Task: estimate the ωB97M-V/SMD//B3LYP-D4 result for the aqueous reaction between the OH⁻ anion and SiH(SiH₃)₂-H (a cluster analogue of silicon) that breaks the Si–H bond (1 M etchant, 2 more waters treated explicitly, associative channel) (remark: this method missed its lab check; the change with temperature is unreliable; rough, as its top isn't a saddle).
Answer: Gibbs energy barrier at 80 °C (largest rise from the reactants or any minimum reached first) 71.5 kJ/mol and log10 of the Eyring rate per bond in s⁻¹ (80 °C, 1 mol/L of etchant) 2.3

Task: estimate the transition-state theory on optB88-vdW//r2SCAN+rVV10 result for the reaction [C4H10O2Si]H* + RuO4 → [C4H10O2Si]ORuO2(OH)* at a full inhibitor layer of butyltrihydroxysilane (bound by Si(nBu)(OH)3 + H* → SiC4H11O2* + H2O; 2.8 per nm²), less one molecule per cell, on amorphous SiO₂ surface with an OH density of 4.1 nm⁻² (at a gas pressure of 10 Pa, in a 1.45 nm² simulation cell) (remark: not checked against measurements; an unconfirmed saddle; one patch of a glass that a learned potential made; the slab has a lower form; with estimated vibrations).
Answer: log10 of the net rate per site in s⁻¹, ignoring competing reactions (150 °C) -4.5, log10 of the net rate per site in s⁻¹, ignoring competing reactions (250 °C) -3.6 and log10 of the net rate per site in s⁻¹, ignoring competing reactions (350 °C) -3.0